First-principles data

DFT-PBE run on tetragonal MgAu₂SnS₄ (I-4, tetragonal) finished: enthalpy of formation = -0.41 eV per atom
DFT (LDA) run on Zr2Nb4C3N3 (P3m1), on the lattice of Ta2Nb4C3N3 finished: density of states within about 0.4 eV of the Fermi energy = 0.293 states/eV per atom